formula, space group, method, result
Li2CuGa, F-43m, DFT-r2SCAN, "electrical resistivity due to phonon scattering at room temperature in the direction of highest conductivity, calculated with r²SCAN 7.01 μΩ cm"
TaTiSi, #69, DFT-r2SCAN, "electrical resistivity due to phonon scattering at room temperature in the direction of highest conductivity, calculated with r²SCAN 17.24 μΩ cm; ratio of the largest to the smallest principal resistivity calculated with r2SCAN 2.42; r2SCAN electron-phonon resistivity at 77 K in the Ziman approximation 3.70 μΩ cm; phonon-limited (1/ρ)(dρ/dT) at room temperature 0.380 % per K; Drude relaxation time at room temperature (r2SCAN) 12.0 fs; ħω_p (r²SCAN) 3.79 eV"
TaZr5N6, #12, DFT-r2SCAN, "electrical resistivity due to phonon scattering at room temperature in the direction of highest conductivity, calculated with r²SCAN 27.22 μΩ cm"
Nb5Sb4, #87, DFT-r2SCAN, "electrical resistivity due to phonon scattering at room temperature in the direction of highest conductivity, calculated with r²SCAN 42.05 μΩ cm; ratio of the largest to the smallest principal resistivity calculated with r2SCAN 1.47; r2SCAN electron-phonon resistivity at 77 K in the Ziman approximation 8.21 μΩ cm; r2SCAN relative temperature coefficient of the electron-phonon resistivity, d(ln ρ)/dT, at room temperature 0.363 % per K; Drude relaxation time at room temperature (r2SCAN) 12.0 fs; ħω_p (r²SCAN) 2.76 eV"
Ti8C3N4, #12, DFT-r2SCAN, "electrical resistivity due to phonon scattering at room temperature in the direction of highest conductivity, calculated with r²SCAN 19.70 μΩ cm"
GaTi2Ge3, #38, DFT-r2SCAN, "electrical resistivity due to phonon scattering at room temperature in the direction of highest conductivity, calculated with r²SCAN 13.31 μΩ cm; ratio of the largest to the smallest principal resistivity calculated with r2SCAN 2.98; r2SCAN electron-phonon resistivity at 77 K in the Ziman approximation 2.61 μΩ cm; r2SCAN relative temperature coefficient of the electron-phonon resistivity, d(ln ρ)/dT, at room temperature 0.381 % per K; Drude relaxation time at room temperature (r2SCAN) 18.9 fs; ħω_p (r²SCAN) 3.42 eV"
Pb3Zr5Si, #193, DFT-r2SCAN, "electrical resistivity due to phonon scattering at room temperature in the direction of highest conductivity, calculated with r²SCAN 37.42 μΩ cm"
Sc5Ge3, P63/mcm, DFT-r2SCAN, "electrical resistivity due to phonon scattering at room temperature in the direction of highest conductivity, calculated with r²SCAN 85.27 μΩ cm"
Hf2CBi, #194, DFT-r2SCAN, "electrical resistivity due to phonon scattering at room temperature in the direction of highest conductivity, calculated with r²SCAN 14.46 μΩ cm"
Zr2CO, C2/c, DFT-r2SCAN, "electrical resistivity due to phonon scattering at room temperature in the direction of highest conductivity, calculated with r²SCAN 16.52 μΩ cm"
Ga3CuNd3, #12, DFT-r2SCAN, "electrical resistivity due to phonon scattering at room temperature in the direction of highest conductivity, calculated with r²SCAN 108.60 μΩ cm"
Al3ZnMg2, #166, DFT-r2SCAN, "electrical resistivity due to phonon scattering at room temperature in the direction of highest conductivity, calculated with r²SCAN 7.86 μΩ cm"
NdMg3, Fm-3m, DFT-r2SCAN, "electrical resistivity due to phonon scattering at room temperature in the direction of highest conductivity, calculated with r²SCAN 19.30 μΩ cm"
LaPd2Al2, P4/nmm, DFT-r2SCAN, "electrical resistivity due to phonon scattering at room temperature in the direction of highest conductivity, calculated with r²SCAN 41.04 μΩ cm"
Zn2La4O, #139, DFT-r2SCAN, "electrical resistivity due to phonon scattering at room temperature in the direction of highest conductivity, calculated with r²SCAN 50.89 μΩ cm; ratio of the largest to the smallest principal resistivity calculated with r2SCAN 1.12; r2SCAN electron-phonon resistivity at 77 K in the Ziman approximation 10.48 μΩ cm; r2SCAN relative temperature coefficient of the electron-phonon resistivity, d(ln ρ)/dT, at room temperature 0.349 % per K; Drude relaxation time at room temperature (r2SCAN) 15.9 fs; ħω_p (r²SCAN) 2.42 eV"
AgCuBa6, #163, DFT-r2SCAN, "electrical resistivity due to phonon scattering at room temperature in the direction of highest conductivity, calculated with r²SCAN 113.27 μΩ cm"
Sc4Se3S, #65, DFT-r2SCAN, "electrical resistivity due to phonon scattering at room temperature in the direction of highest conductivity, calculated with r²SCAN 44.18 μΩ cm"
AlZr2N MAX phase, -, DFT-r2SCAN, "electrical resistivity due to phonon scattering at room temperature in the direction of highest conductivity, calculated with r²SCAN 22.50 μΩ cm; ratio of the largest to the smallest principal resistivity calculated with r2SCAN 1.34; r2SCAN electron-phonon resistivity at 77 K in the Ziman approximation 2.69 μΩ cm; r2SCAN relative temperature coefficient of the electron-phonon resistivity, d(ln ρ)/dT, at room temperature 0.401 % per K; Drude relaxation time at room temperature (r2SCAN) 11.9 fs; ħω_p (r²SCAN) 4.08 eV"
NbTa3C4, #65, DFT-r2SCAN, "electrical resistivity due to phonon scattering at room temperature in the direction of highest conductivity, calculated with r²SCAN 21.70 μΩ cm; ratio of the largest to the smallest principal resistivity calculated with r2SCAN 1.11; r2SCAN electron-phonon resistivity at 77 K in the Ziman approximation 3.45 μΩ cm; r2SCAN relative temperature coefficient of the electron-phonon resistivity, d(ln ρ)/dT, at room temperature 0.393 % per K; Drude relaxation time at room temperature (r2SCAN) 3.9 fs; ħω_p (r²SCAN) 7.42 eV"
InCdSr, #12, DFT-r2SCAN, "electrical resistivity due to phonon scattering at room temperature in the direction of highest conductivity, calculated with r²SCAN 27.31 μΩ cm"
NiPd3Si4, P21/m, DFT-r2SCAN, "electrical resistivity due to phonon scattering at room temperature in the direction of highest conductivity, calculated with r²SCAN 13.80 μΩ cm"
fcc calcium metal, -, DFT-r2SCAN, "electrical resistivity due to phonon scattering at room temperature in the direction of highest conductivity, calculated with r²SCAN 6.32 μΩ cm; ratio of the largest to the smallest principal resistivity calculated with r2SCAN 1.00; r2SCAN electron-phonon resistivity at 77 K in the Ziman approximation 1.19 μΩ cm; r2SCAN relative temperature coefficient of the electron-phonon resistivity, d(ln ρ)/dT, at room temperature 0.350 % per K; Drude relaxation time at room temperature (r2SCAN) 35.8 fs; ħω_p (r²SCAN) 4.65 eV"
ZrRu3C, Pm-3m, DFT-r2SCAN, "electrical resistivity due to phonon scattering at room temperature in the direction of highest conductivity, calculated with r²SCAN 11.53 μΩ cm"
CsCl-type AgLi, -, DFT-r2SCAN, "electrical resistivity due to phonon scattering at room temperature in the direction of highest conductivity, calculated with r²SCAN 7.64 μΩ cm"
Bi8Pd3Co, #10, DFT-r2SCAN, "electrical resistivity due to phonon scattering at room temperature in the direction of highest conductivity, calculated with r²SCAN 20.05 μΩ cm"
Ir2LaGe2, #129, DFT-r2SCAN, "electrical resistivity due to phonon scattering at room temperature in the direction of highest conductivity, calculated with r²SCAN 36.70 μΩ cm"
Zr2CuSi4, Cmcm, DFT-r2SCAN, "electrical resistivity due to phonon scattering at room temperature in the direction of highest conductivity, calculated with r²SCAN 18.57 μΩ cm"
ZrHf3N4, #221, DFT-r2SCAN, "electrical resistivity due to phonon scattering at room temperature in the direction of highest conductivity, calculated with r²SCAN 15.06 μΩ cm; ratio of the largest to the smallest principal resistivity calculated with r2SCAN 1.00; r2SCAN electron-phonon resistivity at 77 K in the Ziman approximation 1.95 μΩ cm; r2SCAN relative temperature coefficient of the electron-phonon resistivity, d(ln ρ)/dT, at room temperature 0.406 % per K; Drude relaxation time at room temperature (r2SCAN) 3.9 fs; ħω_p (r²SCAN) 9.14 eV"
LaPt2B, P6222, DFT-r2SCAN, "electrical resistivity due to phonon scattering at room temperature in the direction of highest conductivity, calculated with r²SCAN 35.75 μΩ cm"
Mo3W4, #139, DFT-r2SCAN, "electrical resistivity due to phonon scattering at room temperature in the direction of highest conductivity, calculated with r²SCAN 6.30 μΩ cm"
BaAuZn2Ge, I4mm, DFT-r2SCAN, "electrical resistivity due to phonon scattering at room temperature in the direction of highest conductivity, calculated with r²SCAN 19.57 μΩ cm"
TiHf3N4, #166, DFT-r2SCAN, "electrical resistivity due to phonon scattering at room temperature in the direction of highest conductivity, calculated with r²SCAN 22.13 μΩ cm; ratio of the largest to the smallest principal resistivity calculated with r2SCAN 1.14; r2SCAN electron-phonon resistivity at 77 K in the Ziman approximation 2.86 μΩ cm; r2SCAN relative temperature coefficient of the electron-phonon resistivity, d(ln ρ)/dT, at room temperature 0.406 % per K; Drude relaxation time at room temperature (r2SCAN) 4.3 fs; ħω_p (r²SCAN) 7.04 eV"